Simulation summary

orthorhombic TaVIr₂O₈ (Immm), ε_biax = -0.5% in the (001) plane / N12 / density of states within about 0.4 eV of the Fermi level: 0.486 states/eV per atom / largest spin moment on one atom: 0.000 μB / energy relative to the unstrained cell: 1.335 meV/atom / mean in-plane stress, positive in tension: -3.574 GPa
tetragonal MgSc₂ZrO (P4/mmm) / AM05 / density of states within about 0.4 eV of the Fermi level: 0.647 states/eV per atom
cubic Sr₈RuIr₃ (Pm-3m) / HISS / density of states within about 0.4 eV of the Fermi level: 0.593 states/eV per atom
tetragonal Zr₈LiPdAg₂ (I4/mmm), +1.5% shear, axes [100] and [001] / LDA / density of states within about 0.4 eV of the Fermi level: 0.787 states/eV per atom